First-principles data

ruthenium aluminide (RuAl) [Pm-3m], molybdenum atom occupying an aluminum lattice site (Mo<sub>Al</sub>); PBEsol + defect scattering theory (remark: not checked against measurements); dρ_0/dc (c → 0): 4.84 μΩ cm per at.%
HF molecule in water, singlet; B3LYP-D4/C-PCM with no outer waters; F-H bond distance (most positive H): 0.936 Å; ZPVE: 23.4 kJ/mol
gaseous MoCp(NH2), name: amido(cyclopentadienyl)molybdenum; ωB97M-V//ωB97X-D3(BJ) (remark: the singlet is spin-contaminated, so the true gap is probably about twice this); electronic energy of the singlet state with respect to the triplet state: 0.23 eV
aluminum nitride (AlN), gold atom occupying an aluminum lattice site (Au<sub>Al</sub>), charge -2, no free-carrier scattering, 1e20 defects/cm³; PBEsol (partly with r2SCAN force constants) + T-matrix and Boltzmann transport (remark: the same calculation in r2SCAN missed its lab check on dopants that give free carriers; from a small supercell, whose images affect the defect strongly; rough, as an atom is too loosely held to be harmonic); avg. phonon-defect scattering rate (ΔM only, f = 2 THz): 11 ns⁻¹; avg. phonon-defect scattering rate (ΔM only, f = 3 THz): 280 ns⁻¹; avg. phonon-defect scattering rate (ΔM only, f = 4 THz): 370 ns⁻¹; avg. phonon-defect scattering rate (ΔM only, f = 6 THz): 69 ns⁻¹; avg. phonon-defect scattering rate (ΔM only, f = 8 THz): 65 ns⁻¹; avg. phonon-defect scattering rate (ΔM only, f = 12 THz): 73 ns⁻¹